Simulation summary

When a N_O-Cu_Zn pair in B4 OZn (charge -1, spin 1/2, about C3v symmetry, nucleus: Zn with 4 O at 1.95 to 1.99 Å, 3.22 Å from the atom with the most spin, mean of 6 alike) is calculated with r2SCAN on HSE06 geometries (remark: the isotropic part lacks core polarization), the a_iso(⁶⁷Zn) is -1.40 MHz and the ⁶⁷Zn anisotropic hyperfine constant b (A∥ = a + 2b) is 0.09 MHz.